Simulation summary

| Formula | Space group | System | Method | Remark | Result |
|---|---|---|---|---|---|
| Si11C | P-4m2, tetragonal | Ge_Si defect (site 4 of 6), 1 of 44 replaced | SOGGA | - | density of states within about 0.4 eV of the Fermi level 0.077 states/eV per atom |
| MgLa2Al7 | P-4m2, tetragonal | - | r²SCAN | - | density of states within about 0.4 eV of the Fermi level 0.440 states/eV per atom |
| La2Ir2Cu | C2/m, monoclinic | Hf_La defect, 1 of 12 replaced | rMS-RPBEl | - | density of states within about 0.4 eV of the Fermi level 0.610 states/eV per atom |
| Ag5Cu3 | Pmm2, orthorhombic | Au_Ag defect (next to 7 Ag and 6 Cu), 1 of 20 replaced | HSE06 | - | density of states within about 0.4 eV of the Fermi level 0.239 states/eV per atom |
| Ta5Si3 | Fmmm | Pb substituting for Ta (11-fold site), 1 in 20 | HSE06 | - | density of states within about 0.4 eV of the Fermi level 0.313 states/eV per atom |
| LaScZnIn | P42/mmc, tetragonal | - | HISS | - | density of states within about 0.4 eV of the Fermi level 0.637 states/eV per atom; shear modulus (Hill average) 27.54 GPa; Young's modulus (Hill average) 71.44 GPa; elastic constant C11 116.7 GPa; elastic constant C12 12.40 GPa; elastic constant C13 50.01 GPa |
| NbMoSi2C4 | P3m1 | In substituting for Mo, 1 in 4 | r2SCAN+SOC | doubtful: the average over energy may be far from the value at the Fermi level itself, and can even change the other way | density of states within about 0.4 eV of the Fermi level 0.403 states/eV per atom |
| NbPdSi | Pnma, orthorhombic | vanadium-for-niobium substitution, x_V = 25% | LAK | - | density of states within about 0.4 eV of the Fermi level 0.559 states/eV per atom |